1. fluorite-type cobalt disilicide (space group No. 225), Ni-on-Si substitution, 1 out of 32: DFT-r2SCAN substitution energy 1.3 eV
2. MgPbF6 (space group No. 148), Sn-on-Pb substitution, 1 out of 4: MACE-MPA-0 (machine-learned potential) substitution energy -3.1 eV
3. rhombohedral KNbO3 (space group R3m), Cd substituting for Nb, 1 in 7: r2SCAN+rVV10 substitution energy 11.7 eV
4. Ti2NbTa2C5 (space group No. 166), W-on-Ti substitution, 1 out of 8: DFT-HSE06 (remark: doubtful: it includes the strain energy of another functional's geometry) substitution energy 2.1 eV
5. Ga2Te5 (digallium pentatelluride) (space group No. 87), W-on-Te substitution (4-fold site), 1 out of 20: r2SCAN+rVV10 substitution energy 3.0 eV
6. NbMo2CrN4 (space group P3m1), B substituting for N (next to 6 Mo), 1 in 16: DFT-PBEsol substitution energy 0.5 eV
7. TiIr2Al8 (space group No. 71), Au-on-Ir substitution, 1 out of 6: r2SCAN+SOC (remark: doubtful: it includes the strain energy of another functional's geometry) substitution energy 1.4 eV
8. La2Si2O7 (space group P1), S substituting for O (site 1 of 14), 1 in 28: DFT-r2SCAN (remark: doubtful: the cell isn't fully relaxed) substitution energy 3.4 eV
9. TiFeO4 (space group I-4m2), Ru substituting for Fe, 1 in 5: r2SCAN+rVV10 (remark: doubtful) substitution energy 0.3 eV
10. Ga6AlSb7 (space group Cm), Pb substituting for Ga (site 2 of 6), 1 in 18: DFT-HSE06 (remark: doubtful: it includes the strain energy of another functional's geometry) substitution energy 1.5 eV
11. Fe4Al3Si (space group P4/mmm), In substituting for Al (14-fold site), 1 in 12: DFT-r2SCAN (remark: doubtful: it includes the strain energy of another functional's geometry) substitution energy 2.0 eV
12. TaNi (space group No. 194), Ag-on-Ni substitution, 1 out of 18: DFT-PBEsol substitution energy 1.7 eV
13. Rh5Sn3 (space group No. 65), Ga-on-Sn substitution (8-fold site), 1 out of 12: DFT-r2SCAN substitution energy -0.4 eV
14. Hf2ZrNi (space group P4/mmm), Au substituting for Ni, 1 in 8: DFT-r2SCAN substitution energy -0.1 eV
15. Fe3Ge (space group Pm-3m), Re substituting for Ge, 1 in 8: DFT-PBEsol (remark: doubtful) substitution energy 1.0 eV
16. Au5InSn6 (space group No. 164), Sb-on-Sn substitution (site 3 of 3), 1 out of 18: DFT-PBEsol substitution energy 0.3 eV